DFT results

Q: What does r2SCAN give for Pdᵢ diffusion in hafnium monocarbide in Fm3̄m, cubic (remark: not checked against measurements)?
A: The barrier to long-range 3D migration is 1.98 eV, the transition-state solution energy of Pd, highest saddle, vs. elemental bulk Pd is 9.09 eV, the relative energy of the true interstitial configuration, referenced to the most stable configuration with the atom on a host site is 1.26 eV and the activation energy for migration as a true interstitial, with no stop on a host atom's site is 0.73 eV.

Q: What does r2SCAN+rVV10 give for the reaction Si-O + CH3OH → Si-OCH3 + H-O of one molecule with one Si-O bond in Si₃₆O₇₅H₆ model of amorphous SiO₂ with a 1:6 OH-to-Si ratio (local geometry of one site selected for a low transition state: Si–O 1.63 Å, Si–O–Si 136°, 4 O nearest neighbours at the attacked Si, 2 Si at the leaving O) (remark: the glass is a bond-switching model)?
A: The ZPE correction to the TS energy (relative to the gas-phase molecule and the empty glass) is -0.03 eV and the zero-point energy correction to the reaction energy (relative to the free gas and the empty glass) is 0.05 eV.